Within r2SCAN+rVV10, PdTeCl2 in P-1 is found to have a V/N of 24.2 Å³ per atom.
Bi2Ni2Nd in P4/nmm was studied in r²SCAN, where its L* value equals 77, its colour parameter a* equals 0.00, its color parameter b* equals 10 and its C* (CIELAB color) equals 10.
FrZn2F6 in P-31m was studied in r²SCAN, where its intraband plasma frequency equals 0.38 eV, its RMS Fermi velocity equals 0.46 ×10⁵ m/s, its bulk resistivity × electron mean free path equals 185 ×10⁻¹⁶ Ω m², its minimum plasma frequency equals 0.19 eV, its ħω_p (max) equals 0.44 eV and its ρ0λ along the best axis equals 136 ×10⁻¹⁶ Ω m².
Within HSE, Cu2C5NH4SCl in Pc is found to have a theoretical direct band gap of 3.02 eV and a theoretical band gap including spin-orbit coupling of 2.58 eV.
Within r2SCAN+rVV10, PuCsGeS3 in P21/m is found to have a conduction-band effective mass of 0.56 m_0.
Within r²SCAN, YbAgS2 in I41/amd is found to have a ρ of 6.81 g/cm3.
AlZnSc in Imma was studied in r²SCAN, where its reflectivity for light of wavelength 450 nm equals 46 %, its reflectivity for light of wavelength 550 nm equals 51 %, its reflectivity for light of wavelength 633 nm equals 54 % and its reflectivity for light of wavelength 650 nm equals 55 %.
VNbC in P3m1 was studied in r²SCAN, where its mean Nb Bader volume equals 15.0 Å3, its mean V Bader volume equals 11.4 Å3 and its mean C Bader volume equals 11.0 Å3.
Within r2SCAN+rVV10, Tl2BaSb in P4mm is found to have a main component Vzz of the EFG tensor at Ba of 3.72 ×10²¹ V/m², an electric field gradient asymmetry η at the barium nucleus of 0.00, an abs(CQ) for Ba of 21.2 MHz, a highest ν_NQR(Ba) of 10.6 MHz, a main component Vzz of the EFG tensor at Tl of 10.3 ×10²¹ V/m² and an electric field gradient asymmetry η at the thallium nucleus of 0.35.
Within r²SCAN, Fe3Zn in Cmmm is found to have an average Bader charge of Fe of 0.03 e and an average Bader charge of Zn of -0.10 e.
Within r²SCAN, HfZr6Zn5 in Immm is found to have a theoretical band gap including spin-orbit coupling of 0.00 eV.
Within r²SCAN, Rh2GaP in P21/c is found to have an intraband plasma frequency of 3.67 eV, an RMS Fermi velocity of 4.72 ×10⁵ m/s, a bulk resistivity × electron mean free path of 18.3 ×10⁻¹⁶ Ω m², a minimum plasma frequency of 2.59 eV, a ħω_p (max) of 5.07 eV and a ρ0λ along the best axis of 10.3 ×10⁻¹⁶ Ω m².